When ordered In0.8Al0.2As0.2Sb0.8 (R3m, #160) is calculated with r2SCAN+SOC (remark: doubtful: so small a gap may close between the k-points), the computed band gap is 0.1 eV.
When Ba3GaO (Pm-3m, #221) is calculated with HSE06, the computed band gap is 0.0 eV.
When C4H5BrIN3 (P-1, #2) is calculated with r2SCAN+D3(BJ), the computed band gap is 2.3 eV.
We ran PBEsol+D3(BJ) on stibnite Sb2S3 and found that its computed band gap is 1.2 eV. In the lab, it shows a band gap of 1.7 eV (antimonite).